Formula, Space group, System, Theory, Remark, Result
corundum (Al2O3), -, "substitutional osmium on the aluminum site, minimum-energy configuration at every charge state", r²SCAN, not checked against measurements, "relaxation volume (charge -1, Fermi level at the valence band top) 9.1 Å³; relaxation volume (charge -1, Fermi level at the conduction band bottom) 1.1 Å³; slope of the formation energy with tensile biaxial strain in the (001) plane (charge -1, Fermi level at the valence band top) -314 meV/%; slope of the formation energy with tensile strain under uniaxial stress along [100] (charge -1, Fermi level at the valence band top) -111 meV/%"
monoclinic HfO2, P21/c, "C on O's site next to Nb on Hf's site, in its lowest form at each charge", DD-r2SCAN, not checked against measurements, "relaxation volume (charge +2, Fermi level at the valence band top) -0.2 Å³; relaxation volume (charge +2, Fermi level at the conduction band bottom) 2.3 Å³"